Task: estimate the PBEsol ΔSCF on r2SCAN+rVV10 geometries result for a surface W atom (bonded to 10 W, and to C of the adsorbate; 0.1 Å above the adsorbate-free surface's top heavy atom; one of 4 alike) beside reacted tricarbonyl(1,3-cyclohexadiene)ruthenium (split into C8H8O2Ru (on W) and CO (on W)) on adsorbate-free W (110) facet (surface coverage 0.88 nm⁻²) (remark: its lab check passed, but had no case like this; other products may be lower).
Answer: Fermi-referenced W 4f7/2 XPS binding energy calibrated to a single measured peak 31.20 eV and XPS chemical shift of W 4f7/2 from the substrate component -0.20 eV